| crystal | system | method | E_HOMO (slab, before reaction, vs. vacuum) [eV] | energy of the lowest unoccupied state of the initial slab, referenced to vacuum [eV] | Δμz per cell (TS − initial surface, z pointing out of the surface) [e Å] |
|---|---|---|---|---|---|
| α-cristobalite SiO2(101) with 4.9 single silanols per nm² | etch step (*O)2SiF2 + H2(g) → (*O)SiHF2 + *OH (H2 breaking the Si-O back bond; once the site has reacted with 1 HF), 1.63 nm² cell | r2SCAN+rVV10 | -8.20 | -1.59 | -0.25 |